DFT results

vdW-DF2 gives Ag1 Co1 [R-3m, no. 166] (fixed RhCo cell) a density of states within about 0.2 eV of the Fermi level of 1.056 states/eV per atom, a mean Fermi velocity of 3.343 10⁵ m/s, a spin polarisation near the Fermi level of -74.11 % and a largest spin moment on one atom of 1.607 μB.
DFT-r2SCAN predicts that Lu1 Os2 Si2 [I4/mmm, no. 139] ((100) in-plane biaxial strain of +1.5%) has a density of states within about 0.2 eV of the Fermi level of 0.567 states/eV per atom, an energy relative to the unstrained cell of 7.178 meV/atom and a mean in-plane stress, positive in tension of 4.593 GPa.
rev-vdW-DF2 predicts that Fe1 Mn1 P2 S6 [C2, no. 5] (uniaxially strained by +2.25% along [010]) has a density of states within about 0.2 eV of the Fermi level of 0.697 states/eV per atom, a spin polarisation near the Fermi level of -7.46 %, a largest spin moment on one atom of 3.918 μB, an energy relative to the unstrained cell of 2.090 meV/atom and a uniaxial stress, positive in tension of 1.713 GPa.
DFT-r2SCAN gives Cr1 N3 Nb1 W1 [P3m1, no. 156] (remark: not the ground state; doubtful) a density of states within about 0.2 eV of the Fermi level of 0.631 states/eV per atom.
DFT-PBEsol gives ZrMo3Si4 [Pmm2] (remark: doubtful) a density of states within about 0.2 eV of the Fermi level of 0.508 states/eV per atom.
WC predicts that La3 Sn1 [Pm-3m, no. 221] has a density of states within about 0.2 eV of the Fermi level of 1.366 states/eV per atom and a mean Fermi velocity of 3.100 10⁵ m/s.
DFT (LDA) predicts that W6RhPt [P4/mmm] (-2% biaxial strain in the (001) plane) has a density of states within about 0.2 eV of the Fermi level of 0.884 states/eV per atom.
DFT-r2SCAN gives silver(II) oxide (AgO) [P4_2/mmc, no. 131] (under biaxial strain of +1.5% in the (001) plane, other dimensions fixed) a density of states within about 0.2 eV of the Fermi level of 0.434 states/eV per atom, a mean Fermi velocity of 3.609 10⁵ m/s, an energy relative to the unstrained cell of 3.980 meV/atom and a mean in-plane stress, positive in tension of 3.183 GPa.
DFT-PBEsol gives ordered NiGe0.5Si0.5 [Pmm2, no. 25] a density of states within about 0.2 eV of the Fermi level of 0.321 states/eV per atom and a mean Fermi velocity of 5.722 10⁵ m/s.
rev-vdW-DF2 predicts that VCoB2 [I-4m2] (at 2.5 GPa) has a density of states within about 0.2 eV of the Fermi level of 0.490 states/eV per atom.
DFT-PBEsol predicts that Mo1 N2 Zr1 [P-3m1, no. 164] ((11-20) in-plane biaxial strain of +3%) has a density of states within about 0.2 eV of the Fermi level of 0.298 states/eV per atom, an energy relative to the unstrained cell of 37.44 meV/atom and a mean in-plane stress, positive in tension of 17.91 GPa.
optB88-vdW predicts that NbCrAlC [P-6m2] (+2.4% biaxial strain in the (11-20) plane, other dimensions held) has a density of states within about 0.2 eV of the Fermi level of 0.767 states/eV per atom, an energy relative to the unstrained cell of 17.86 meV/atom and a mean in-plane stress, positive in tension of 8.604 GPa.
DFT-PBE predicts that C1 Nb1 Si1 Ta1 [Pmm2, no. 25] has a density of states within about 0.2 eV of the Fermi level of 0.562 states/eV per atom and a mean Fermi velocity of 2.925 10⁵ m/s.
DFT-r2SCAN gives LaBi [Fm-3m] a density of states within about 0.2 eV of the Fermi level of 0.085 states/eV per atom.
DFT (LDA) gives Nb1 S2 Te2 W1 [P3m1, no. 156] (uniaxially strained by -0.5% along [1-100]) a density of states within about 0.2 eV of the Fermi level of 0.655 states/eV per atom.
DFT-PBEsol predicts that Al7 Zn1 [P4/mmm, no. 123] has a density of states within about 0.2 eV of the Fermi level of 0.380 states/eV per atom.
DFT (LDA) gives Ti [Im-3m] a density of states within about 0.2 eV of the Fermi level of 2.124 states/eV per atom and a mean Fermi velocity of 3.148 10⁵ m/s.
rev-vdW-DF2 gives WSnSe4 [P3m1] a density of states within about 0.2 eV of the Fermi level of 0.274 states/eV per atom.
DFT-PBE gives Li2 O1 Se1 [P-6m2, no. 187] a density of states within about 0.2 eV of the Fermi level of 0.151 states/eV per atom.
DFT (LDA) gives SnGeSe4 [P-3m1] (remark: doubtful) a density of states within about 0.2 eV of the Fermi level of 0.232 states/eV per atom.
LAK predicts that Al1 Ga2 O6 Sc1 [P4/mmm, no. 123] has a density of states within about 0.2 eV of the Fermi level of 0.505 states/eV per atom.
DFT (LDA) gives BaGd [Pm-3m] (-1% biaxial strain in the (001) plane) (remark: doubtful) a density of states within about 0.2 eV of the Fermi level of 3.481 states/eV per atom and a spin polarisation near the Fermi level of -49.01 %.
DFT (LDA) predicts that Nb [Im-3m] has a density of states within about 0.2 eV of the Fermi level of 1.435 states/eV per atom and a mean Fermi velocity of 5.880 10⁵ m/s.
DFT-PBEsol gives Ag2Ga3 [P-3m1] (remark: doubtful) a density of states within about 0.2 eV of the Fermi level of 0.392 states/eV per atom.
DFT-PBEsol gives GaInPSb [C2/m] (on the lattice of GaInAsSb) a density of states within about 0.2 eV of the Fermi level of 0.386 states/eV per atom and a mean Fermi velocity of 9.992 10⁵ m/s.
DFT (LDA) gives a two-dimensional crystal of Nb1 Se4 V1 a density of states within about 0.2 eV of the Fermi level of 0.948 states/eV per atom, a spin polarisation near the Fermi level of -2.75 % and a largest spin moment on one atom of 0.187 μB.
DFT-r2SCAN predicts that Ge2 Mg1 Sc1 [Amm2, no. 38] ((001) in-plane biaxial strain of +1.6%) has a density of states within about 0.2 eV of the Fermi level of 0.448 states/eV per atom and a mean Fermi velocity of 4.353 10⁵ m/s.
DFT-PBEsol gives C15 ScAl2 [Fd-3m] a density of states within about 0.2 eV of the Fermi level of 0.634 states/eV per atom.
DFT-PBEsol gives Hf1 N2 Nb1 [P-6m2, no. 187] (under 15 GPa pressure) a density of states within about 0.2 eV of the Fermi level of 0.316 states/eV per atom and a mean Fermi velocity of 4.950 10⁵ m/s.
DFT-PBE predicts that Au2PdSn2Sb [P-4m2] (on the lattice of Au2InSn2Sb) (remark: doubtful) has a density of states within about 0.2 eV of the Fermi level of 0.458 states/eV per atom.
PBE+D3(BJ) predicts that Bi1 S2 Se2 V1 [P3m1, no. 156] has a density of states within about 0.2 eV of the Fermi level of 0.548 states/eV per atom, a spin polarisation near the Fermi level of -27.52 % and a largest spin moment on one atom of 0.782 μB.
DFT-PBEsol predicts that Ru2CoCu [Pmmm] (remark: doubtful) has a density of states within about 0.2 eV of the Fermi level of 1.367 states/eV per atom and a mean Fermi velocity of 2.978 10⁵ m/s.